First-principles data

Compound	Symmetry	System	Theory	Remark	Energy relative to the Cmm2 order [meV/atom]
Sc3In5N8	P222, no. 16	-	DFT-LDA	doubtful: it includes the strain energy of another functional's geometry	2.651
Sn3Ti2O10	P-42_1m, no. 113	-	GGA-PBEsol	doubtful: it includes the strain energy of another functional's geometry	-9.126
TaLi3Se2Te2	Cm, no. 8	-	r2SCAN meta-GGA	doubtful: it includes the strain energy of another functional's geometry	-0.008
ZrGe2SiO8	Cmmm, no. 65	-	SevenNet-l3i5+D3(BJ) (machine-learned potential)	-	-9.793
CdZn3S2Te2	Amm2	Imm2 order	Stillinger-Weber (force field)	-	1.229
Nb4CN3	Amm2, no. 38	P-6m2 ordering	MACE-MPA-0 (machine-learned potential)	-	-18.33